## cubic GaAs, tantalum at an interstitial site, charge +1, spin 1, about C3v symmetry, nucleus: As with 4 Ga at 2.38 to 2.46 Å, 5.08 Å from the atom with the most spin, mean of 3 alike
PBEsol on HSE06 geometries results
quadrupole coupling eQVzz/h of ⁷⁵As: 42.2 MHz
net spin on the atom (in its Voronoi cell): 0.011 electrons